Simulation summary

We ran PBE0-D3(BJ)//ωB97X-D3(BJ) on the gas-phase dissociative electron attachment e⁻ + Ge(NH2)4 → Ge(NH2)3 + NH2⁻ (remark: not checked against measurements) and found that its thermochemical reaction threshold ΔE(0 K) is 3.07 eV.
When H at an interstitial site in amorphous In-Ga-Zn oxide (In:Ga:Zn = 2:3:1 at. ratio) (mean over sites) is calculated with r2SCAN (remark: a learned potential made the glass; not checked against measurements; some of its traps are shallow in r2SCAN, and may ionise in a larger cell), the energy difference at charge -1 (hydroxyl next to two trapped electrons minus hydride) is -0.27 eV.
When hexagonal 2H-WS2 (P63/mmc) with W sites 4.17% occupied by Ta (7.7×10²⁰ dopants/cm³) (bulk layered crystal, periodic array of neutral dopants, at the undoped r2SCAN+rVV10 lattice) is calculated with r2SCAN on r2SCAN+rVV10 geometries (remark: not checked against measurements), the change in the hole Fermi energy due to spin-orbit coupling (measured down from the valence band edge, rigid-band undoped host, same hole count) is -0.001 eV.
When the etch reaction ZrF4(s) + 3 CF3COOH(g) → ZrF(CF3COO)3(g) + 3 HF(g) of ZrF4 in its bulk form (space group C2/c) is calculated with r2SCAN+rVV10, the ΔE_rxn per atom removed (overall reaction) is 3.13 eV.
When interstitial N in α-quartz SiO2 (space group P3221) (charge 0, spin 1/2, about C1 symmetry, nucleus: Si with 3 O at 1.60 Å and 1 N at 1.74 Å, 2.56 Å from the atom with the most spin) is calculated with HSE06 (remark: the isotropic part lacks core polarization), the isotropic hyperfine constant a(²⁹Si) is 20.8 MHz and the anisotropic ²⁹Si hyperfine constant b (A∥ = a + 2b) is 0.75 MHz.
When MoCp2Cl2 adsorbed on Mo(110) is calculated with detailed balance with unit sticking on rev-vdW-DF2 (remark: this method missed its lab check on binding energies; some starts fell apart, so it may be short-lived), the desorption rate constant at 200 °C, log10(k/s⁻¹) is -18.6, the desorption rate constant at 300 °C, log10(k/s⁻¹) is -12.2 and the desorption rate constant at 400 °C, log10(k/s⁻¹) is -7.8.
We ran LDA on r2SCAN+rVV10 geometries on a freestanding (001)-oriented brookite (Pbca) TiO2 film 6 cation layers thick (indexed on a 9.2 × 5.4 × 5.1 Å cell, at +2% biaxial strain, bare) (remark: not checked against measurements; these methods wrongly put other TiO2 phases below rutile) and found that its energy relative to the bulk rutile (P42/mnm) phase without strain is 342.1 meV per cation and its energy of the equally strained crystal that it was cut from relative to the bulk rutile (P42/mnm) phase without strain is 13.1 meV per cation.
When a gallium monovacancy (V_Ga) in IGZO (space group P2/m) (with its cations ordered, net spin 1 μB at charge -2 and 0 μB at charge -3) is calculated with r2SCAN (remark: one charge is never the lowest (negative U); the same atoms are lower as another defect; less sure for a partly filled level; such barriers missed their lab check, and real ones can be far lower), the classical barrier to electron trapping by the defect in charge state -2, from configuration-coordinate curves is 0.08 eV, the Marcus-theory energy barrier to electron capture, initial charge -2 is 0.11 eV and the hole capture barrier from Marcus theory (initial charge state -3) is 0.21 eV.